{"formula": "Cu2GaAlSe4", "sg": "I-42m", "xc": "r2SCAN+D4+SOC", "conduction-band effective mass [mₑ]": 0.12}